Calculations on GePtTi (space group P$\bar{6}$2m, no. 189) with PET-MAD-S 1.6 (machine-learned potential) yield a formation energy of -0.80 eV/atom.

With vdW-DF-C09, we obtain for Al$_{4}$Nb$_{3}$Ti$_{3}$W$_{2}$ (space group I4/mmm, no. 139) a volume of 16.3 Å³/atom.

Calculations on GeP$_{2}$Pb (space group I$\bar{4}$2d, no. 122) with GGA-PBEsol (remark: without LO-TO splitting) yield a highest zone-center phonon frequency of 373 cm-1.

With WC, we obtain for Al$_{7}$Co (space group P2/m, no. 10) (constrained to the AgAl$_{7}$ lattice) a density of states within about 0.2 eV of the Fermi level of 0.513 states/eV per atom.

With LDA, we obtain for PdS$_{4}$Sn (space group C2/m, no. 12) a formation energy of -0.60 eV/atom.

Calculations on NZn (space group F$\bar{4}$3m, no. 216) with PET-OMat-S (machine-learned potential) yield a formation energy of 0.56 eV/atom.

With LDA, we obtain for cadmium hexafluorozirconate (CdZrF$_{6}$) (space group Fm$\bar{3}$m, no. 225) (at p = 16 GPa) a mean electronic relative permittivity of 2.204, a long-wavelength refractive index (mean over directions) of 1.485 and a birefringence (extraordinary less ordinary index) of 0.000.

With GGA-PBEsol, we obtain for Al$_{2}$GaP$_{3}$ (space group Immm, no. 71) a lowest optical phonon at the zone centre (negative if imaginary) of 101.3 cm⁻¹.

With r²SCAN, we obtain for Co$_{5}$Pd (space group P$\bar{3}$m1, no. 164) (at p = 10 GPa) a change in volume of -4.284 %.

Calculations on CuGaIrPd (space group F$\bar{4}$3m, no. 216) (at p = 10 GPa) with HSE12s (remark: without LO-TO splitting) yield a highest zone-center phonon frequency of 237 cm-1.

With HSE, we obtain for monoclinic Cu2SiS3 (space group Cc) (+3.6% shear strain between [010] and [100]) a lowest optical phonon at the zone centre (negative if imaginary) of 63.59 cm⁻¹.

With PBEsol on HSE06 bands with spin–orbit coupling, we obtain for zinc silicon nitride (ZnSiN$_{2}$) (space group R3m, no. 160) (at p = 15 GPa) (remark: doubtful) a hole mobility at 300 K (mean over directions) of 60.09 cm²/(V s), a hole mobility at 300 K (in the basal plane) of 82.43 cm²/(V s) and a hole mobility at 300 K (along c) of 15.40 cm²/(V s).

With MACE-MPA-0 (machine-learned potential), we obtain for MgSc2SnO6 (space group R3) an elastic constant C44 of 76.89 GPa, a Poisson's ratio (Hill average) of 0.285, a longitudinal speed of sound in a polycrystal of 7.465 km/s, a transverse speed of sound in a polycrystal of 4.096 km/s and an elastic Debye temperature of 595.9 K.

Calculations on In3AlP3Sb (space group Pmm2) (+1% biaxial strain in the (100) plane) with GGA-PBEsol yield a lowest optical phonon at the zone centre (negative if imaginary) of 59.45 cm⁻¹.

With r²SCAN, we obtain for Sn3Si6C (space group Imm2) a lattice constant a of 3.908 Å, a lattice constant b of 3.931 Å, a lattice constant c of 28.36 Å, a density of 4.091 g/cm³, a mean distance to the nearest neighbour of 2.345 Å and a shortest distance from Sn to its first shell of neighbours of 2.302 Å.

Calculations on IrRh$_{3}$ (space group I4/mmm, no. 139) with r2SCAN+rVV10 yield a formation energy of -0.02 eV/atom.